At the DFT (r2SCAN) level, a neutral Ti vacancy in Ti2FeRh5B2 (P4/mbm) (40-atom cell, from the pure elements) shows a defect formation energy of 2.73 eV. According to DFT (PBEsol), neutral Cuᵢ in trigonal CdTiTeO₆ (P312, no. 149) (27-atom supercell, referenced to the pure elements) has a defect formation energy of 1.35 eV. According to hybrid DFT (HSE06), neutral Sᵢ in tetragonal HgZn₂SSe₂ (I4̄m2, no. 119) (30-atom supercell, referenced to the pure elements) (remark: doubtful: it includes the strain energy of another functional's geometry) has a defect formation energy of 1.42 eV. At the PET-OMat-S (machine-learned potential) level, neutral Vac_{Si} (site 1 of 7) in monoclinic Si₇Ge₂Sn₅ (Cm, no. 8) (42-atom supercell, referenced to the pure elements) shows a defect formation energy of 1.30 eV. According to hybrid DFT (HSE06), a neutral Mg-on-Ba antisite in BaMgAgGa (R3m) (32-atom cell, from the pure elements) (remark: doubtful: it includes the strain energy of another functional's geometry) has a defect formation energy of 1.06 eV. According to DFT-LDA, neutral vanadium on the P site (9-fold site) in hexagonal VNiP (P6̄2m, no. 189) (27-atom supercell, referenced to the pure elements) (remark: doubtful: it includes the strain energy of another functional's geometry) has a defect formation energy of 3.37 eV. According to hybrid DFT (HSE06), neutral Ca_{La} in tetragonal CaLa₆Te₈ (I4/mmm, no. 139) (30-atom supercell, referenced to the pure elements) (remark: doubtful: it includes the strain energy of another functional's geometry) has a defect formation energy of 0.13 eV. At the PET-OMat-S (machine-learned potential) level, neutral Ge_{Te} in a sheet of GeRhTe₃ (30-atom supercell, referenced to the pure elements) shows a defect formation energy of 0.66 eV.